Computed values

- cobalt at the Σ13 (320) symmetric tilt boundary about the [001] axis in fcc copper, substitutional solute on the Cu site, 4.34 atoms nm⁻²: r2SCAN + Landauer transport (remark: this method missed its lab check on pure metals' clean boundaries; the solute hardly binds there; the solute's site lies off the boundary plane; the functionals differ widely on the added resistance; what a magnetic solute adds depends strongly on the functional; may not be converged) AR_↑ 0.244 fΩ m², spin-down RA product 0.391 fΩ m²